Within vdW-DF-cx, monoclinic Ta3SeS8 (space group P2_1/m) is found to have a density of 6.68 g/cm³ and a states at Fermi level of 0.133 per eV per atom.
Mg2GeP2Se (space group I-4m2) was studied in hybrid DFT (HSE06), where its calculated band gap equals 1.4 eV.
CdSc8Hf3Zr4N16 (space group R3m) was studied in DFT (r2SCAN), where its formation energy equals -2.0 eV per atom.
Within DFT (r2SCAN), Al2HfO5 (space group P21/c) is found to have a net magnetic moment of 0.0 μB per atom.